compound & symmetry & system & theory & remark & result \\
\hline
rhombohedral ordered Ga0.4Al0.6As0.8Sb0.2 & R3m, rhombohedral & (10-10) plane strained biaxially by +1.2% & PBE & - & computed band gap 0.00 eV \\
trigonal ordered W0.5Mo0.5Se1.75Te0.25 & P3m1, trigonal & - & GFN1-xTB (tight binding) & - & V/N 19.3 A^3/atom \\
Sn4S5Se3 & R3m & -0.8% biaxial strain in the (0001) plane & LDA & doubtful: the gap is so narrow that the bands may be inverted & reciprocal of the direction-averaged inverse hole effective mass 0.647 m0 \\
half-Heusler HfCoBi & F-43m, cubic & - & GW (G0W0 from PBE) & - & computed band gap 1.04 eV \\
cubic BaSrNiAsO6 & F-43m, cubic & - & PBE & doubtful: it includes the strain energy of another functional's geometry & ΔHf -1.71 eV atom⁻¹ \\
cubic ordered Hf0.5Zr0.5 & Pm-3m, cubic & - & PBEsol & - & DOS near EF (about ±0.2 eV) 1.745 states/eV per atom; mean Fermi speed 3.911 10⁵ m/s; relative energy E_rel vs. the CuPt-type polymorph 63.87 meV/atom \\
orthorhombic MnRuPtNi5 & Immm, orthorhombic & - & PBEsol & - & ΔHf 0.00 eV atom⁻¹ \\
trigonal Nb2CN & P-3m1, trigonal & (0001) plane strained biaxially by +2% & PET-OMat-S (machine-learned potential) & - & V/N 11.4 A^3/atom \\
rhombohedral LuGaAl2O6 & R3, rhombohedral & - & r2SCAN & - & effective mass of electrons 0.38 m0 \\
LaMn2Si2 & I4/mmm & +4.5% uniaxial strain along [110] & MACE-MPA-0 (machine-learned potential) & - & total energy per atom referenced to zero strain 14.22 meV/atom; uniaxial stress σ (positive in tension) 5.478 GPa \\
perovskite potassium trifluoronickelate & - & (001) plane strained biaxially by +0.75% & MACE-MPA-0 (machine-learned potential) & not the ground state & total energy per atom referenced to zero strain 0.607 meV/atom; avg. in-plane stress (+ = tension) 0.945 GPa \\
La2PbHfO6 & R-3 & +3% biaxial strain in the (0001) plane & PBE & - & out-of-plane strain normal to (0001) -1.461 % \\